Calculated properties

[r2SCAN+D3(BJ)] CClN (#107): lowest q = 0 optical phonon frequency ν_opt (minus sign if imaginary) = 123.6 cm^-1
[G0W0+BSE] sulfur mononitride (#14): binding energy E_bind of the lowest momentum-direct exciton = 1.188 eV, excitation energy of the lowest-lying bright excitonic state = 4.321 eV, refractive index at λ = 589 nm from the Bethe–Salpeter equation = 2.262 [measured: refractive index 2.046 (monoclinic, at 589 nm, anisotropic crystal)]